Computed values

compound	space group	functional	result
triclinic PdPS4	P-1	r²SCAN+rVV10	field gradient Vzz (P) -1.47 ×10²¹ V/m²; field gradient's asymmetry (P) 0.36
V6AlSn	Pm-3	DFT (r2SCAN)	field gradient Vzz (V) 1.70 ×10²¹ V/m²; field gradient's asymmetry (V) 0.95; quadrupole coupling size (V) 2.14 MHz; highest NQR line (V) 0.414 MHz; field gradient Vzz (Al) 0.46 ×10²¹ V/m²; field gradient's asymmetry (Al) 0.00
orthorhombic Mn3O5B	Pbam	r²SCAN+U	field gradient Vzz (B) 2.63 ×10²¹ V/m²; field gradient's asymmetry (B) 0.05; quadrupole coupling size (B) 2.58 MHz; highest NQR line (B) 1.29 MHz
Cs2Pd(N3)4	P21/c	DFT (r2SCAN)	field gradient Vzz (Cs) 4.30 ×10²¹ V/m²; field gradient's asymmetry (Cs) 0.71; quadrupole coupling size (Cs) 0.357 MHz; highest NQR line (Cs) 0.072 MHz
tetragonal In6NiCa	P4/mmm	DFT (r2SCAN)	field gradient Vzz (Ca) 1.58 ×10²¹ V/m²; field gradient's asymmetry (Ca) 0.00; quadrupole coupling size (Ca) 1.56 MHz; highest NQR line (Ca) 0.333 MHz; field gradient Vzz (Ni) -0.76 ×10²¹ V/m²; field gradient's asymmetry (Ni) 0.00
cubic MoFe3Sr4O12	Im-3m	r²SCAN+U	field gradient Vzz (Mo) -2.21 ×10²¹ V/m²; field gradient's asymmetry (Mo) 0.00; quadrupole coupling size (Mo) 1.18 MHz; highest NQR line (Mo) 0.353 MHz
rhombohedral CoCr3Ti2	R-3m	DFT (r2SCAN)	field gradient Vzz (Ti) -1.17 ×10²¹ V/m²; field gradient's asymmetry (Ti) 0.72; quadrupole coupling size (Ti) 6.97 MHz; highest NQR line (Ti) 1.41 MHz; field gradient Vzz (Cr) -2.04 ×10²¹ V/m²; field gradient's asymmetry (Cr) 0.39
Nb4InC2Se	P-6m2	DFT (r2SCAN)	field gradient Vzz (In) -22.5 ×10²¹ V/m²; field gradient's asymmetry (In) 0.00; quadrupole coupling size (In) 419 MHz; highest NQR line (In) 69.9 MHz; field gradient Vzz (C) 0.28 ×10²¹ V/m²; field gradient's asymmetry (C) 0.00